Computed values

At the r2SCAN level, C on O's site next to F on O's site in monoclinic HfO2 (space group P21/c) (in its lowest form at each charge) (remark: the supercell may bias an open shell's anisotropy; not checked against measurements) shows a lowest eigenvalue of the elastic dipole tensor in charge state +2, with the Fermi level at the VBM (positive for lattice expansion) of -1.6 eV, an intermediate principal value of the elastic dipole tensor (positive = expansive) for charge state +2, Fermi level at the VBM of 6.8 eV and a P_max(q = +2, E_F = E_VBM), largest eigenvalue of the elastic dipole tensor (positive = expansion) of 8.8 eV.

According to DD-r²SCAN, an interstitial cobalt atom (Coᵢ) in Si (ground-state structure at each charge state q) (remark: the spin is unsure) has an algebraically smallest eigenvalue of P_ij, the elastic dipole tensor, in the 0 charge state (positive if the crystal expands) of 3.4 eV, a second-largest principal component of the elastic dipole tensor for charge state 0 (positive if the defect expands the lattice) of 3.4 eV and a largest eigenvalue of the defect force-dipole tensor at charge 0 (positive when the defect expands the lattice) of 3.7 eV.

At the r2SCAN level, Si on In's site next to interstitial H in bixbyite In2O3 (space group Ia-3) (in its lowest form at each charge) (remark: not checked against measurements) shows a lowest eigenvalue of the elastic dipole tensor in charge state +2, with the Fermi level at the VBM (positive for lattice expansion) of -7.7 eV, an intermediate principal value of the elastic dipole tensor (positive = expansive) for charge state +2, Fermi level at the VBM of -5.6 eV and a P_max(q = +2, E_F = E_VBM), largest eigenvalue of the elastic dipole tensor (positive = expansion) of -0.6 eV.

According to HSE06, a copper dopant on a hafnium site (Cu_Hf) in zircon-type HfSiO₄ (ground-state structure at each charge state q) (remark: the supercell may bias an open shell's anisotropy; not checked against measurements) has a lowest eigenvalue of the elastic dipole tensor in charge state -1, with the Fermi level at the VBM (positive for lattice expansion) of -5.7 eV, an intermediate principal value of the elastic dipole tensor (positive = expansive) for charge state -1, Fermi level at the VBM of -3.2 eV and a P_max(q = -1, E_F = E_VBM), largest eigenvalue of the elastic dipole tensor (positive = expansion) of 5.2 eV.